GaAl7 (Cmmm) / DFT-PBEsol / volume: 16 Å³/atom
SnSi<sub>4</sub>CGe<sub>4</sub> (R3m) / DFT-PBEsol / volume: 20 Å³/atom